r2SCAN meta-GGA predicts that Cu2AlBSe4 (I-4, No. 82) (absolute temperature 300 K) has a lattice thermal conductivity κ_L in the a direction of 4.9 W/(m·K), a lattice thermal conductivity along the b axis of 4.9 W/(m·K) and a lattice thermal conductivity κ_l in the c direction of 5.3 W/(m·K).
r²SCAN with spin–orbit coupling gives free holes in CaBi2PdO6 (R3, No. 146) (remark: The undoped crystal's own electrons and holes change the coefficient by 10 μV/K or more up to 10¹⁸ per cm³ at 900 K, and the second set's often at heavier doping and lower temperature too. Those values hang on the gap, and on giving electrons and holes the same relaxation time. r2SCAN usually makes a gap too narrow. HSE06 gives these bands a gap of 2.23 eV) a maximum S²σ/τ at 300 K for abs(S) ≥ 100 μV/K of 6.9 ×10¹⁰ W/(m K² s).
r²SCAN+U gives SrFeIrO5 (P-1, No. 2) (remark: without LO-TO splitting) a highest phonon wavenumber at q = 0 (without LO–TO splitting) of 750 1/cm.
HSE06 with spin–orbit coupling predicts that free holes in SrGeTeO6 (P312, No. 149) (remark: The holes are so heavy that they may hop rather than move in bands, which the calculation assumes) has a thermoelectric power (TEP) at 300 K with doping of 1e+18 per cubic centimetre of 822 μV/K, a thermoelectric power (TEP) at 300 K with doping of 1e+19 per cubic centimetre of 623 μV/K, a thermoelectric power (TEP) at 300 K with doping of 1e+20 per cubic centimetre of 425 μV/K and a thermoelectric power (TEP) at 300 K with doping of 1e+21 per cubic centimetre of 227 μV/K.